Formula & Symmetry & System & Method & Remark & Result \\
\hline
TaMo2SnSe3S5 & P3m1 & - & LDA & - & electronic DOS in a window of about ±0.4 eV centered on the Fermi energy 0.328 states/eV per atom; excess enthalpy over a mechanical mixture of P$\bar{6}$m2 TaMo$_2$SnS$_8$ and P$\bar{6}$m2 TaMo$_2$SnSe$_8$ 9.457 meV/atom \\
Ti5CN4 & R-3m & Zr substituting for Ti (site 1 of 3), 6.67% Zr & GGA-PBEsol & - & electronic DOS in a window of about ±0.4 eV centered on the Fermi energy 0.367 states/eV per atom \\
MgRuSn$_4$ & I4/mcm, #140 & neutral Mg vacancy defect (VMg), 24-atom simulation cell & GGA-PBEsol & doubtful & electronic DOS in a window of about ±0.4 eV centered on the Fermi energy 0.267 states/eV per atom \\
InP$_3$ & R$\bar{3}$m, #166 & P-site As (AsP), 16.7% As-doped & GGA-PBEsol & doubtful & electronic DOS in a window of about ±0.4 eV centered on the Fermi energy 0.155 states/eV per atom \\
Ta$_2$PdS$_6$ & C2/m, #12 & neutral Pd interstitial ($\mathrm{Pd_{i}}$), 27-atom simulation cell & rev-vdW-DF2 & - & electronic DOS in a window of about ±0.4 eV centered on the Fermi energy 0.226 states/eV per atom \\
ordered SnS$_{1.5}$Te$_{0.5}$ & Ima2, #46 & - & r²SCAN & doubtful: the average over energy may be far from the value at the Fermi level itself, and can even change the other way & electronic DOS in a window of about ±0.4 eV centered on the Fermi energy 0.124 states/eV per atom \\
CoAl$_2$ & P$\bar{3}$m1, #164 & Al-site Ga (GaAl), 12.5% Ga-doped & LDA & - & electronic DOS in a window of about ±0.4 eV centered on the Fermi energy 0.694 states/eV per atom; spin polarization P close to the Fermi level -5.24 %; total magnetic moment per cell 0.813 Bohr magnetons; maximum local spin moment 0.229 Bohr magnetons \\
MnP-type NiSi & Pnma & Au substituting for Ni, 25% Au & rev-vdW-DF2 & - & electronic DOS in a window of about ±0.4 eV centered on the Fermi energy 0.369 states/eV per atom \\
lambda-Fe$_2$W & - & - & GGA-PBE & doubtful & electronic DOS in a window of about ±0.4 eV centered on the Fermi energy 1.135 states/eV per atom; spin polarization P close to the Fermi level 8.24 %; maximum local spin moment 1.171 Bohr magnetons \\
LuZrPt2Au2 & Cm & - & r²SCAN & - & electronic DOS in a window of about ±0.4 eV centered on the Fermi energy 0.351 states/eV per atom \\
Sn$_4$Bi$_2$Se$_7$ & C2/m, #12 & Sn-site Sb (SbSn) (site 2 of 2), 12.5% Sb-doped & GGA-PBE & - & electronic DOS in a window of about ±0.4 eV centered on the Fermi energy 0.174 states/eV per atom \\
L12 MnPt$_3$ & Pm$\bar{3}$m, #221 & neutral interstitial H ($\mathrm{H_{i}}$), 32-atom simulation cell & GGA-PBE & - & electronic DOS in a window of about ±0.4 eV centered on the Fermi energy 0.748 states/eV per atom; spin polarization P close to the Fermi level 27.67 %; total magnetic moment per cell 34.05 Bohr magnetons \\
FePt$_2$Ni & P4/mmm, #123 & - & GGA-PBEsol & - & electronic DOS in a window of about ±0.4 eV centered on the Fermi energy 1.150 states/eV per atom; spin polarization P close to the Fermi level -39.53 %; maximum local spin moment 3.021 Bohr magnetons \\
B2 RuAl & Pm-3m & neutral Al vacancy, 32-atom cell & r²SCAN & - & electronic DOS in a window of about ±0.4 eV centered on the Fermi energy 0.808 states/eV per atom \\
AlCu & P63/mmc & Au substituting for Cu, 25% Au & PBE+D3(BJ) & - & electronic DOS in a window of about ±0.4 eV centered on the Fermi energy 0.256 states/eV per atom \\
RuCoAl$_2$ & R$\bar{3}$m, #166 & Co-site Zn (ZnCo), substituted fraction x = 1/8 & r²SCAN & - & electronic DOS in a window of about ±0.4 eV centered on the Fermi energy 0.352 states/eV per atom \\